{"formula": "one excess H2O in molecular or dissociated (2 OH) form in a-InGaZnO (In/Ga/Zn = 1/1/4)", "xc": "DD-PBE0", "remark": "a learned potential made the glass; not checked against measurements, and a related check on crystals missed", "site-to-site standard deviation beside voids of the dissociated-minus-intact energy (two hydroxyls minus whole molecule) [eV]": 0.41}